Simulation summary

KBaBi (F-43m) by PBEsol → ne − no 0.000
intermetallic CuIn (P6/mmm, #191) by r2SCAN → calculated band gap Eg 0.00 eV
LaAlTa₂O₈ (lanthanum aluminum tantalum oxide) (Cmmm, #65) by r2SCAN → E_f -3.17 eV atom⁻¹
Zr₅VC₂N₄ (P-6m2, #187) by PBEsol → compression modulus 253 GPa
ScAl₇N₈ (scandium aluminum nitride) (P3m1, #156) by r2SCAN → density ρ 3.302 g/cc, avg. NN distance rNN 1.905 Å, unit-cell edge length a 3.148 Å, c-axis length 20.26 Å, ⟨dNN⟩ (Sc site, 4-fold coordination) 2.033 Å
Ir₂ZnGe (iridium zinc germanide) (Fm-3m, #225) by PBEsol (remark: doubtful) → resistivity ρ at 300 K 14.5 uOhm cm
IrSbP (P2₁/c, #14) by PBEsol → calculated band gap Eg 0.94 eV
Ba₂AgCuTe₂F₂ (P-4m2, #115), 4 GPa by PBEsol → calculated band gap Eg 1.17 eV
Pb₂Sn₂HgS₅ (lead tin mercury sulfide) (Cm, #8), +1.5% isotropic strain within the (010) plane by r²SCAN+rVV10 → total energy per atom referenced to zero strain 3.402 meV per atom, average of the two in-plane principal stresses (tension taken as positive) 1.393 GPa
MgInBr₂Cl (P4/mmm, #123) by PBEsol → average electron effective mass 0.30 mₑ
NiSn4 (I4/mmm), -1.2% biaxial strain in the (001) plane by HSE06 → volume 23.1 Å^3/atom
Pt2Mo-type MoNi₂, -3% isotropic strain within the (001) plane by PET-OMAD-S (machine-learned potential) → volume 11.5 Å^3/atom